At the HISS level, one hydrogen atom at an oxygen vacancy site in a-InGaZnO4 (cooling rate of 3 K/ps) (22 electron-trapping sites sampled, Fermi level at the CBM) (remark: a learned potential made the glass; not checked against measurements) shows a site fraction with stable q = +1 of 95 % and a site fraction with stable q = -1 of 5 %.
At the DD-PBE0 level, an O vacancy holding one H in amorphous In-Ga-Zn oxide (In:Ga:Zn = 2:1:1) (24 sampled sites that can trap electrons, Fermi level at the conduction band minimum) (remark: a learned potential made the glass; not checked against measurements) shows a site fraction with stable q = +1 of 100 %.
According to HSE06 (relaxed in HSE06), interstitial H in amorphous In-Ga oxide (In:Ga = 1:1) (30 sampled sites that can trap electrons, Fermi level at the conduction band minimum) (remark: a learned potential made the glass) has a site fraction with stable q = +1 of 100 %.